According to DFT (PBEsol), Zn4SeO3 in P-43m has a cell volume per atom of 14 Å³ per atom.

According to PBE+D3(BJ), a 2D form of β-InSe in P63/mmc (1-layer slab) has a mean NN distance of 2.656 angstrom, a thickness t measured between outermost atomic centres of 5.384 angstrom and a lattice constant a of 4.013 angstrom.

At the DFT (PBEsol) level, HfTa4Nb2C7 in R3m shows a lattice constant a of 3.158 angstrom and a lattice parameter c of 54.12 angstrom.

According to DFT (PBE), TiPtSi in F-43m has a lattice constant a of 5.896 angstrom.

According to PET-MAD-S 1.6 (machine-learned potential), the (100) face of Hf4TiC5 in C2/m (d_slab = 13.9 Å) has a surface energy γ of 4.2 J/m².

When AlAs (F-43m) is measured, the longitudinal speed of sound is 5.7 km/s (approximate, derived from GaAs/AlAs superlattice line frequencies with elastic model, along growth axis, Raman folded acoustic phonons). When AlAs (sphalerite, F-43m) is measured, the Debye temperature is 417 K. At the GFN1-xTB (tight binding) level, rock-salt AlAs in Fm-3m shows an aggregate compressional wave velocity VP of 5.136 km/s, an aggregate shear-wave velocity VS of 2.518 km/s and a Debye characteristic temperature from elastic data of 330.5 K.

At the DFT (PBEsol) level, Au_Rh in RhAl3 in Pm-3m (sublattice concentration 1/8) shows a lattice constant a of 3.862 angstrom, an average distance from the dopant site to its 12 nearest neighbors of 2.780 angstrom and a relative change in mean atomic volume of 1.502 %.

According to r2SCAN meta-GGA, the (010) face of TaAsP in C2/m (d_slab = 5.0 Å) has a density of electronic states g(E) within roughly 0.2 eV on either side of the Fermi level of 0.617 states/eV per atom.